According to r²SCAN, O_i near the SiO2/4H-SiC(0001) and (000-1) interfaces (structure model 3) (4.6 Å into the 4H-SiC from interface 1, the Si face, (0001), of 4H-SiC against SiO2, bonded to 1 C + 1 Si at charge 0, bonded to 3 Si at charge -2) (remark: one site in one model; a metastable level in HSE06; the same calculation in HSE06 missed its lab check) has a transition level above valence band of 4H-SiC (-1/-2) of 1.72 eV.